Relaxed structures from a DFT study of NH2 adsorbed on bare Au(111)

They can include metastable forms and reference structures, such as a clean host or a free molecule. Learned potentials proposed many of the starting structures, and made any amorphous part.

A slab (Au64H2N), relaxed in rev-vdW-DF2 with the first 32 atoms held:
67
Lattice="11.688 0 0 -5.844 10.1221 0 0 0 24.1872" pbc="T T F"
Au 0 1.687 5.039
Au 2.922 1.687 5.039
Au 5.844 1.687 5.039
Au 8.766 1.687 5.039
Au -1.461 4.218 5.039
Au 1.461 4.218 5.039
Au 4.383 4.218 5.039
Au 7.305 4.218 5.039
Au -2.922 6.748 5.039
Au 0 6.748 5.039
Au 2.922 6.748 5.039
Au 5.844 6.748 5.039
Au -4.383 9.279 5.039
Au -1.461 9.279 5.039
Au 1.461 9.279 5.039
Au 4.383 9.279 5.039
Au 1.461 0.844 7.424
Au 4.383 0.844 7.424
Au 7.304 0.844 7.424
Au 10.227 0.844 7.424
Au 0 3.374 7.424
Au 2.922 3.374 7.424
Au 5.844 3.374 7.424
Au 8.766 3.374 7.424
Au -1.461 5.905 7.424
Au 1.461 5.905 7.424
Au 4.383 5.905 7.424
Au 7.304 5.905 7.424
Au -2.922 8.435 7.424
Au 0 8.435 7.424
Au 2.922 8.435 7.424
Au 5.844 8.435 7.424
Au 11.616 0.041 9.743
Au 2.899 0 9.814
Au 8.709 0.036 9.786
Au 1.419 2.541 9.784
Au 4.345 2.555 9.79
Au 7.267 2.552 9.775
Au 10.167 2.562 9.786
Au -0.04 5.058 9.763
Au 2.885 5.082 9.793
Au 5.804 5.082 9.79
Au -4.394 7.613 9.813
Au 1.443 7.628 9.763
Au 4.353 7.623 9.784
Au 5.767 0.006 9.858
Au 8.723 5.126 9.858
Au -1.494 7.611 9.855
Au 0.107 6.686 12.087
Au -4.561 9.382 12.08
Au -0.069 1.735 12.207
Au 2.874 1.71 12.169
Au 8.714 1.716 12.213
Au 5.82 1.75 12.184
Au -1.454 4.197 12.201
Au 1.461 4.197 12.211
Au 4.342 4.242 12.207
Au 7.239 4.208 12.185
Au 2.94 6.759 12.211
Au 5.8 6.779 12.169
Au 1.482 9.283 12.2
Au 4.306 9.315 12.207
Au -2.968 6.625 12.303
Au -1.378 9.381 12.302
N -2.257 8.052 13.786
H -3.001 8.48 14.342
H -1.567 7.654 14.428

A slab (Au64H2N), relaxed in vdW-DF2 with the first 32 atoms held:
67
Lattice="12.3119 0 0 -6.1559 10.6624 0 0 0 25.4784" pbc="T T F"
Au 0 1.777 5.308
Au 3.078 1.777 5.308
Au 6.156 1.777 5.308
Au 9.234 1.777 5.308
Au -1.539 4.443 5.308
Au 1.539 4.443 5.308
Au 4.617 4.443 5.308
Au 7.694 4.443 5.308
Au -3.078 7.109 5.308
Au 0 7.109 5.308
Au 3.078 7.109 5.308
Au 6.156 7.109 5.308
Au -4.617 9.774 5.308
Au -1.539 9.774 5.308
Au 1.539 9.774 5.308
Au 4.617 9.774 5.308
Au 1.539 0.889 7.821
Au 4.617 0.889 7.821
Au 7.694 0.889 7.821
Au 10.773 0.889 7.821
Au 0 3.554 7.821
Au 3.078 3.554 7.821
Au 6.156 3.554 7.821
Au 9.234 3.554 7.821
Au -1.539 6.22 7.821
Au 1.539 6.22 7.821
Au 4.617 6.22 7.821
Au 7.694 6.22 7.821
Au -3.078 8.886 7.821
Au 0 8.886 7.821
Au 3.078 8.886 7.821
Au 6.156 8.886 7.821
Au 12.22 0.053 10.21
Au 9.182 0.027 10.318
Au 1.508 2.665 10.3
Au 4.591 2.658 10.296
Au 7.689 2.669 10.268
Au 10.724 2.698 10.318
Au -0.023 5.307 10.253
Au 3.065 5.338 10.315
Au 6.15 5.357 10.296
Au 1.549 8.029 10.253
Au 4.602 8.024 10.3
Au -3.07 5.421 10.428
Au -4.546 8.02 10.363
Au -3.062 10.59 10.364
Au -0.073 10.612 10.428
Au -1.509 7.98 10.544
Au 0.395 6.879 12.727
Au -4.927 9.953 12.687
Au 3.051 1.706 12.798
Au 6.219 1.826 12.801
Au 4.657 4.42 12.843
Au 7.685 4.365 12.802
Au 6.204 7.169 12.798
Au 9.243 1.771 12.907
Au -1.382 4.41 12.905
Au 1.645 9.655 12.903
Au -0.065 1.851 12.986
Au 1.692 4.289 12.982
Au 3.288 7.053 12.982
Au 4.519 9.794 12.986
Au -3.124 6.774 13.147
Au -1.273 9.982 13.146
N -2.312 8.444 14.393
H -3.062 8.875 14.932
H -1.653 8.064 15.073

A slab (Au64H2N), relaxed in RPBE with the first 32 atoms held:
67
Lattice="11.8724 0 0 -5.9362 10.2818 0 0 0 24.5688" pbc="T T F"
Au 0 1.714 5.119
Au 2.968 1.714 5.119
Au 5.936 1.714 5.119
Au 8.904 1.714 5.119
Au -1.484 4.284 5.119
Au 1.484 4.284 5.119
Au 4.452 4.284 5.119
Au 7.42 4.284 5.119
Au -2.968 6.855 5.119
Au 0 6.855 5.119
Au 2.968 6.855 5.119
Au 5.936 6.855 5.119
Au -4.452 9.425 5.119
Au -1.484 9.425 5.119
Au 1.484 9.425 5.119
Au 4.452 9.425 5.119
Au 1.484 0.857 7.542
Au 4.452 0.857 7.542
Au 7.42 0.857 7.542
Au 10.389 0.857 7.542
Au 0 3.427 7.542
Au 2.968 3.427 7.542
Au 5.936 3.427 7.542
Au 8.904 3.427 7.542
Au -1.484 5.998 7.542
Au 1.484 5.998 7.542
Au 4.452 5.998 7.542
Au 7.42 5.998 7.542
Au -2.968 8.568 7.542
Au 0 8.568 7.542
Au 2.968 8.568 7.542
Au 5.936 8.568 7.542
Au 8.842 0.039 9.933
Au 11.792 0.046 9.882
Au 1.44 2.579 9.932
Au 4.413 2.593 9.937
Au 7.383 2.592 9.922
Au 10.323 2.605 9.933
Au -0.042 5.135 9.908
Au 2.932 5.161 9.942
Au 5.898 5.164 9.937
Au 4.423 7.745 9.932
Au 1.468 7.751 9.908
Au -3.01 5.221 10.028
Au -4.455 7.736 9.974
Au -1.514 7.729 10.025
Au -2.99 10.273 9.975
Au -0.09 10.279 10.028
Au 0.148 6.768 12.264
Au -4.671 9.552 12.256
Au 2.921 1.733 12.353
Au 8.853 1.743 12.408
Au -0.077 1.772 12.408
Au 5.917 1.78 12.37
Au 1.499 4.249 12.409
Au -1.465 4.257 12.391
Au 4.417 4.305 12.396
Au 7.354 4.269 12.371
Au 3.007 6.859 12.409
Au 5.896 6.887 12.353
Au 1.516 9.422 12.39
Au 4.362 9.463 12.408
Au -3.013 6.699 12.542
Au -1.372 9.543 12.541
N -2.286 8.175 14.001
H -3.029 8.602 14.555
H -1.605 7.783 14.652
